DFT results

BiCuO2 (space group C2/m) was studied in DFT (r2SCAN), where its hole mass (at 13° from the normal to the bc plane) equals 1.7 m_e, its hole mass (along b) equals 3.0 m_e and its hole mass (at 13° from c) equals 11 m_e.

Within r²SCAN+U, magnesium manganese(III) oxide (space group P2₁, #4) is found to have a hole mass (at 11° from a) of 2.4 m_e, a hole mass (at 11° from the normal to the ab plane) of 7.1 m_e and a hole mass (along b) of 17 m_e.